DFT results

Compound & Space group & Case & measured & Functional & Result \\
\hline
La2YFe3Si6 & C2/m & +2.25% shear strain between [100] and [010] & - & PET-OMAD-S (machine-learned potential) & lowest optical phonon at the zone centre (negative if imaginary) 39.72 cm⁻¹ \\
cubic FeZn$_{2}$H$_{6}$ & Fm$\bar{3}$m & - & - & DFT (PBEsol) & lowest optical phonon at the zone centre (negative if imaginary) -409.4 cm⁻¹; mean electronic relative permittivity 8.536; long-wavelength refractive index (mean over directions) 2.922; birefringence (extraordinary less ordinary index) 0.000 \\
AuCu4In & F-43m & - & - & PET-OMat-S (machine-learned potential) & lowest optical phonon at the zone centre (negative if imaginary) 52.79 cm⁻¹ \\
CsCl-type KH & Pm-3m & +2.4% biaxial strain in the (001) plane & - & HSE06 hybrid DFT & lowest optical phonon at the zone centre (negative if imaginary) 335.2 cm⁻¹ \\
triclinic Al$_{2}$IClBr$_{4}$ & P1 & - & - & HSE06+D3(BJ) & lowest optical phonon at the zone centre (negative if imaginary) 65.86 cm⁻¹ \\
rhombohedral NiV$_{3}$Nb$_{2}$ & R$\bar{3}$m & - & - & r2SCAN meta-GGA & lowest optical phonon at the zone centre (negative if imaginary) 138.3 cm⁻¹ \\
cubic GaNiMo$_{2}$ & F$\bar{4}$3m & - & - & HSEsol & lowest optical phonon at the zone centre (negative if imaginary) 156.1 cm⁻¹ \\
CdZn4Se3Te2 & Imm2 & - & - & DFT (PBEsol) & lowest optical phonon at the zone centre (negative if imaginary) 35.14 cm⁻¹ \\
trigonal ScZnRbBr$_{6}$ & P312 & - & - & HSE06 hybrid DFT & lowest optical phonon at the zone centre (negative if imaginary) 41.51 cm⁻¹ \\
zircon scandium vanadate & - & at 8 GPa & - & optB88-vdW & lowest optical phonon at the zone centre (negative if imaginary) -44.60 cm⁻¹ \\
tetragonal Nb$_{2}$HfN & P4/nmm & biaxial ε$_{∥}$ = +1%, (001) plane & - & r2SCAN meta-GGA & lowest optical phonon at the zone centre (negative if imaginary) 73.19 cm⁻¹ \\
Ru2O3 & R-3c & - & - & GFN1-xTB (tight binding) & lowest optical phonon at the zone centre (negative if imaginary) 106.6 cm⁻¹ \\
ScTiSnN & P63mc & - & - & DFT (PBEsol) & lowest optical phonon at the zone centre (negative if imaginary) 66.68 cm⁻¹; resistivity from phonons at 300 K (in the basal plane) 13.67 μΩ cm; resistivity from phonons at 300 K (along c) 45.76 μΩ cm; electron-phonon coupling constant λ 0.324; electrons' mean free path at 300 K 7.652 nm \\
rhombohedral GaHf$_{2}$N & R3m & - & - & DFT (PBEsol) & lowest optical phonon at the zone centre (negative if imaginary) 105.3 cm⁻¹; resistivity from phonons at 300 K (in the basal plane) 18.35 μΩ cm; resistivity from phonons at 300 K (along c) 35.21 μΩ cm; electron-phonon coupling constant λ 0.343; electrons' mean free path at 300 K 7.670 nm \\
tetragonal dinickel boride & I4/mcm & biaxial ε$_{∥}$ = +2%, (001) plane & - & HSE03 & lowest optical phonon at the zone centre (negative if imaginary) 121.9 cm⁻¹ \\
Ti3WO8 & Immm & - & - & r2SCAN meta-GGA & lowest optical phonon at the zone centre (negative if imaginary) 111.0 cm⁻¹ \\
KNbO3 & P4mm & - & KNbO3 (Amm2): electronic permittivity = 4.5 (single crystal, at 1060 nm, square of refractive index at 1.06 um), refractive index = 2.3; KNbO3 (orthorhombic, Amm2): size of the birefringence = 0.1323 (single crystal, at 1064 nm) & r²SCAN+D3(BJ)-ATM & lowest optical phonon at the zone centre (negative if imaginary) -119.0 cm⁻¹; mean electronic relative permittivity 5.123; long-wavelength refractive index (mean over directions) 2.263; birefringence (extraordinary less ordinary index) -0.202 \\
Sn6S5Te & C2/m & - & - & SevenNet-0 (machine-learned potential) & lowest optical phonon at the zone centre (negative if imaginary) -78.07 cm⁻¹ \\
tetragonal Hg$_{3}$BeS$_{4}$ & I$\bar{4}$2m & biaxial ε$_{∥}$ = -0.5%, (001) plane & - & DFT (PBEsol) & lowest optical phonon at the zone centre (negative if imaginary) 29.63 cm⁻¹ \\
L12 Ni$_{3}$Mn & Pm$\bar{3}$m & -2% uniaxial strain parallel to [110] & - & PET-OMat-S (machine-learned potential) & lowest optical phonon at the zone centre (negative if imaginary) 210.0 cm⁻¹ \\
hexagonal PdMgO$_{3}$ & P6$_{3}$22 & - & - & SevenNet-l3i5 (machine-learned potential) & lowest optical phonon at the zone centre (negative if imaginary) 150.1 cm⁻¹ \\
CsMgBeCl5 & P1 & - & - & PET-MAD-S 1.6 (machine-learned potential) & lowest optical phonon at the zone centre (negative if imaginary) 40.55 cm⁻¹ \\
tetragonal Ga$_{3}$CuAs$_{2}$Se$_{2}$ & P$\bar{4}$m2 & at 3 GPa & - & DFT-LDA & lowest optical phonon at the zone centre (negative if imaginary) 48.91 cm⁻¹ \\
tetragonal Zn$_{4}$S$_{3}$Se & P$\bar{4}$m2 & at 4 GPa & - & DFT (PBEsol) & lowest optical phonon at the zone centre (negative if imaginary) 61.55 cm⁻¹; mean electronic relative permittivity 6.388; long-wavelength refractive index (mean over directions) 2.527; birefringence (extraordinary less ordinary index) -0.005 \\
tetragonal Pt$_{8}$Ti & I4/mmm & - & - & HSE06 hybrid DFT & lowest optical phonon at the zone centre (negative if imaginary) 95.38 cm⁻¹ \\
NaAg3SnSe4 & P-43m & - & - & DFT (PBEsol) & lowest optical phonon at the zone centre (negative if imaginary) -36.54 cm⁻¹ \\
Cs3Au2Br & Immm & - & - & vdW-DF3-opt2 & lowest optical phonon at the zone centre (negative if imaginary) 21.44 cm⁻¹ \\
tetragonal GaMnGe & P4/nmm & under uniaxial strain of -2.4% in the [100] direction, other dimensions fixed & - & MACE-MPA-0 (machine-learned potential) & lowest optical phonon at the zone centre (negative if imaginary) 96.01 cm⁻¹ \\
cubic Mo$_{3}$Nb & Fm$\bar{3}$m & - & - & HSE06 hybrid DFT & lowest optical phonon at the zone centre (negative if imaginary) 224.1 cm⁻¹ \\
La3AuGa2 & P4/mmm & -1.5% biaxial strain in the (001) plane & - & DFT (PBEsol) & lowest optical phonon at the zone centre (negative if imaginary) 50.64 cm⁻¹ \\
Nb2MnVPt4 & Cmmm & - & - & HSE06 hybrid DFT & lowest optical phonon at the zone centre (negative if imaginary) 94.51 cm⁻¹ \\
orthorhombic scandium niobate & Cmc2$_{1}$ & biaxial ε$_{∥}$ = +0.8%, (001) plane & - & r2SCAN meta-GGA & lowest optical phonon at the zone centre (negative if imaginary) 39.69 cm⁻¹ \\